DFT results

With PET-OMat-S (machine-learned potential), we obtain for PdNi2InSb (P3m1) a volume per atom of 17 Å³ per atom.
Calculations on Cs2HI (P4/mbm) (+0.5% biaxial strain in the (001) plane) with MS2 yield a volume per atom of 44 Å³ per atom.
With SG4, we obtain for In3Ga3P2As4 (P3m1) (+2.4% biaxial strain in the (11-20) plane) a volume per atom of 25 Å³ per atom.
With PET-OMat-S (machine-learned potential), we obtain for BaCa2GaO4F (I4/mcm) ((001) in-plane biaxial strain of -2%) a volume per atom of 14 Å³ per atom.